Simulation summary

| crystal | symmetry | functional | result |
|---|---|---|---|
| SrFeF$_4$ | C2/c, #15 | r²SCAN+U | m(Fe) 3.45 μ_B |
| PuCuPO | P4/nmm | r²SCAN | m(Pu) 3.94 μ_B; m(Cu) -0.08 μ_B; m(P) -0.11 μ_B; m(O) -0.05 μ_B |
| NbNi$_8$RhAl$_2$ | P4/mmm, #123 | r²SCAN | m(Nb) -0.06 μ_B; m(Rh) 0.05 μ_B |
| YMnCoSi$_2$ | I-4m2, #119 | r²SCAN | m(Mn) 2.99 μ_B; m(Co) 0.51 μ_B; m(Si) -0.06 μ_B |
| SrRhPF | P4/nmm, #129 | r²SCAN | m(Rh) 0.29 μ_B |
| Zr$_2$AgAl$_3$ | R-3m, #166 | r²SCAN | m(Zr) 0.50 μ_B |
| Fe$_2$MnGa | I4/mmm, #139 | r²SCAN | m(Fe) 2.89 μ_B; m(Mn) 3.51 μ_B; m(Ga) -0.13 μ_B |
| Y5Pd2Zn | I4/mcm | r²SCAN | m(Zn) 0.04 μ_B |